Computed values

Neutral v_N (site 1 of 8) in indium aluminum nitride In7AlN8 in No. 156 (48-atom cell, from the pure elements) was studied in MS-PBEl (remark: doubtful: it includes the strain energy of another functional's geometry), where its formation energy equals 1.1 eV.
Within r2SCAN, neutral P_i in HfZrAsP in No. 160 (28-atom cell, from the pure elements) is found to have a formation energy of 3.4 eV.
Neutral Te_Hf (3-fold site) in Hf3S4Te2 in No. 164 (36-atom cell, from the pure elements) was studied in r2SCAN+D3(BJ), where its formation energy equals 4.7 eV.
Within PET-OMAD-S (machine-learned potential), neutral v_C (4-fold site) in SnSi5C2Ge4 in No. 156 (36-atom cell, from the pure elements) is found to have a formation energy of 0.3 eV.
Within MACE-MPA-0 (machine-learned potential), neutral v_As in cesium gold arsenide Cs2AuAs in No. 63 (32-atom cell, from the pure elements) (remark: doubtful: it relaxed to a cell whose proportions differ from the given one's by over 8%) is found to have a formation energy of 2.0 eV.
Neutral v_Ba in Ba-Ag-In compound BaAgIn6 in No. 123 (32-atom cell, from the pure elements) was studied in PBEsol (remark: doubtful), where its formation energy equals 3.1 eV.
Within rVV10, neutral Pd_Te (site 1 of 5) in zirconium palladium telluride Zr2Pd3Te10 in No. 2 (30-atom cell, from the pure elements) is found to have a formation energy of 0.6 eV.
Within BEEF-vdW, neutral O_i in palladium copper boride Pd5Cu5B2 in No. 216 (24-atom cell, from the pure elements) (remark: doubtful: it includes the strain energy of another functional's geometry) is found to have a formation energy of 0.6 eV.
Within PET-OMat-S (machine-learned potential), neutral Va_Te (site 4 of 4) in molybdenum vanadium telluride MoVTe4 in No. 164 (36-atom cell, from the pure elements) (remark: doubtful: it includes the strain energy of another functional's geometry) is found to have a formation energy of 2.1 eV.
Neutral v_La in lanthanum silver copper germanide LaAgCuGe2 in No. 119 (25-atom cell, from the pure elements) was studied in HSE06 (remark: doubtful: it includes the strain energy of another functional's geometry), where its formation energy equals 4.9 eV.
A neutral Ge vacancy in Sr2GeTe4 in Ama2 (28-atom cell, from the pure elements) was studied in r2SCAN, where its formation energy equals 2.1 eV.
Neutral Xe_i in magnesium hafnium oxide MgHfO3 in No. 148 (70-atom cell, from the pure elements) was studied in PBEsol (remark: doubtful: the cell isn't fully relaxed), where its formation energy equals 9.5 eV.
Neutral Ga_Sb (site 2 of 7) in gallium aluminum antimonide GaAl6Sb7 in No. 160 (42-atom cell, from the pure elements) was studied in PET-OMat-S (machine-learned potential), where its formation energy equals 1.8 eV.
A neutral Ni vacancy in Ni3Al in P63/mmc (24-atom cell, Ni-rich) was studied in TM (remark: doubtful: it includes the strain energy of another functional's geometry), where its formation energy equals 1.9 eV.
A neutral Mg vacancy (next to 5 Se and 1 Te) in Mg2Pb2Se3Te in P1 (32-atom cell, from the pure elements) was studied in rev-vdW-DF2 (remark: doubtful: it includes the strain energy of another functional's geometry), where its formation energy equals 3.0 eV.
Within HSE06, neutral Sc_i in Sc-Pt-Sn compound Sc3Pt2Sn3 in No. 157 (24-atom cell, from the pure elements) (remark: doubtful: it includes the strain energy of another functional's geometry) is found to have a formation energy of 1.0 eV.